Calculated properties

Within r2SCAN+rVV10, amorphous Sb39Ag5Se56 (remark: a learned potential made the glass) is found to have a density ρ of 5.41 g cm⁻³.